DFT results

bare β-Si3N4(0001), Co atom (in C12H9Co2O6; bonded to 5 C and Co; one of 2 alike) of reacted dicobalt hexacarbonyl tert-butylacetylene (split into C12H9Co2O6 (on N and Si) and H (on N)), coverage 0.67 per nm²; PBEsol ΔSCF on r²SCAN+rVV10 geometries (remark: not checked against measurements; the surface is metastable, as it has a lower form; other products may be lower; less sure for a transition metal in a compound); core-level Co 2p3/2 binding-energy shift (relative to Co bonded to 5 C and Co in gaseous CCTBA) -0.98 eV